According to PET-OMat-S (machine-learned potential), tetragonal Fe2AlGe (iron aluminum germanide) in I4/mmm has an enthalpy of formation of -0.2 eV atom⁻¹.
According to DFT-r2SCAN, Tl2MgBr2Cl2 in I4/mmm has an enthalpy of formation of -1.5 eV atom⁻¹.